We ran PBEsol on tetragonal TiGaAl2 (space group I4/mmm) and found that its B0 is 113 GPa.
We ran optB88-vdW on ScRhIr2 (space group P4/mmm) and found that its B0 is 228 GPa.
We ran PBEsol on tetragonal WCuAl2 (space group P4/mmm) and found that its B0 is 170 GPa.
When ScPdCuSn (space group F-43m) is calculated with HSE12s, the B0 is 119 GPa.
We ran MACE-MPA-0 (machine-learned potential) on VWRhAu (space group Pmmm) and found that its B0 is 236 GPa.
We ran PET-OMat-S (machine-learned potential) on rhombohedral Sc2InYN4 (space group R3m) and found that its B0 is 173 GPa.
We ran PBEsol on YSbS3 (space group P21/m) and found that its B0 is 64 GPa.
When tetragonal Lu2Pd2PBiO2 (space group P4mm) is calculated with PBEsol, the B0 is 80 GPa.
When monoclinic CdHgZn4S4Se2 (space group Cm) is calculated with SevenNet-l3i5 (machine-learned potential), the B0 is 58 GPa.
We ran PBEsol on orthorhombic ordered Mg0.4Cd0.4Zn0.2S (space group Imm2) and found that its B0 is 63 GPa.
When TiTaMo2 (space group F-43m) is calculated with PET-OMat-S (machine-learned potential), the B0 is 193 GPa.
When ZrCu2Al (space group P63/mmc) is calculated with PBEsol, the B0 is 141 GPa.
When Ta2W4Mo (space group R-3m) is calculated with EAM (force field), the B0 is 260 GPa.
When tetragonal Mn4Pd (space group I4/mmm) is calculated with PET-OMat-S (machine-learned potential) (remark: not the ground state), the B0 is 53 GPa.
When tetragonal NbRuRhAl (space group P4mm) is calculated with PBEsol, the B0 is 228 GPa.
We ran r2SCAN on cubic ordered CoSn0.25Si1.75 (space group P-43m) and found that its B0 is 182 GPa.